H at the Σ7 (321)[-111] symmetric tilt grain boundary in bcc Mo, interstitial, 5.38 solute atoms per nm² / LAK + Landauer transport (remark: the same calculation in r2SCAN missed its lab check on pure metals' clean boundaries; may not be converged) / RA_doped − RA_clean 0.053 fΩ m² / AR 0.855 fΩ m² / ⟨R⟩, average electron reflection probability 49.5 % / conductance per area from the Landauer formula 0.5790 ×10¹⁵ S/m²
Zn-doped Σ3 (111)[1-10] coherent twin grain boundary of fcc Cu, substituting for Cu, 6.02 solute atoms per nm² / PBEsol + Landauer transport (remark: the same calculation in r2SCAN missed its lab check on pure metals' clean boundaries; the solute hardly binds there; the solute's site lies off the boundary plane; may not be converged) / RA_doped − RA_clean 0.0191 fΩ m² / AR 0.0457 fΩ m² / ⟨R⟩, average electron reflection probability 4.85 % / conductance per area from the Landauer formula 1.061 ×10¹⁵ S/m²
N impurity at the hcp Ru (20-21)[1-210] symmetric tilt GB, interstitial, 4.18 solute atoms per nm² / PBEsol + Landauer transport (remark: the same calculation in r2SCAN missed its lab check on pure metals' clean boundaries; may not be converged) / RA_doped − RA_clean 0.061 fΩ m² / AR 0.533 fΩ m² / ⟨R⟩, average electron reflection probability 44.3 % / conductance per area from the Landauer formula 0.8312 ×10¹⁵ S/m²